Simulation summary

According to HSE06, Mg3ZnTe4 (P-43m) has a computed direct gap E_g^dir of 2.78 eV and a computed E_g (with SOC) of 2.49 eV.

At the r²SCAN level, the (001) surface of Ti5Mn4Ag (P4/mmm) (remark: on the Ti side of (001), next to Mn and Ti) shows an activation barrier E_a for N2(ads) dissociation calculated with the r2SCAN functional of 0.29 eV and an E_ads(dissociated N2, adjacent fragments, r2SCAN) of -7.12 eV.

At the band alignment (HSE06, as a correction to r2SCAN+rVV10) level, Bi2Se2S(0001) surface (R-3m) (against: InP) shows a HSE06 conduction band offset relative to InP for the most stable surface of -0.93 eV, a hole barrier height Φ_h from InP (HSE06, most stable facet) of 0.16 eV and a minimum band offset relative to InP (HSE06) of -0.93 eV.

At the r²SCAN level, Cu2SiSeS2(101) surface (Cmc21) shows a specific surface energy of 0.46 J m⁻².

According to r²SCAN, the (101) surface of NdAsTe (Pnma) has a specific surface energy of 0.68 J m⁻².

At the r²SCAN level, Zr3SiN2 (P63/mmc) shows a cell volume per atom of 14.3 Å^3/atom.

At the HSE06 level, Tl4GeI6 (P4/mnc) shows a computed energy band gap of 2.30 eV.

At the the study of a defect (r2SCAN+rVV10, along one configuration coordinate) level, the point defect As_Se in CsOsRe2Se4Cl3 (Cc) shows a Huang–Rhys parameter S of the defect center of 17.2 and a room-temperature linewidth of the acceptor emission band of 0.35 eV.

According to r²SCAN, UCo2Si2 (I4/mmm) has a ρ_calc of 9.26 g/cm3, a ΔE vs. competing phases of -112 meV/atom, an atomisation energy per atom of 5.47 eV atom⁻¹ and a DOS(E_F) of 0.55 per eV per atom.

At the HSE06, as a correction to r2SCAN+rVV10 level, In2SbP(112) surface (P-4m2) shows a HSE06 ionisation potential (IP) for the lowest-energy facet of 4.91 eV and an EA (HSE06) of 4.39 eV.

According to r²SCAN, Y2MnOs3 (P63/mmc) has a maximum magnetic moment on an individual atom of 3.40 μ_B, a saturation magnetization of 0.00 T, an absolute DOS spin polarization at E_F of 0.00 % and a FM stabilisation energy against the most favourable competing order of -60 meV per magnetic atom.

According to r²SCAN, KNaBi2Ti4O12(011) surface (Amm2) has a specific surface energy of 0.97 J m⁻².